DFT results

[PBEsol+D4] trigonal NaCsPH (space group P3m1, trigonal), at 2 GPa: softest optical mode frequency at q = 0 (negative if unstable) = 113.7 cm⁻¹, direction-averaged optical dielectric constant = 5.154, direction-averaged n(0) = 2.270
[PET-OMAD-S (machine-learned potential)] trigonal In2B4As3Bi3 (space group P3m1, trigonal): softest optical mode frequency at q = 0 (negative if unstable) = 24.21 cm⁻¹
[DFT (r2SCAN)] monoclinic Zn4HgSeTe4 (space group Cm, monoclinic): softest optical mode frequency at q = 0 (negative if unstable) = 26.05 cm⁻¹
[PET-MAD-S 1.6 (machine-learned potential)] rhombohedral SrCaF2 (space group R-3m, rhombohedral): softest optical mode frequency at q = 0 (negative if unstable) = 104.7 cm⁻¹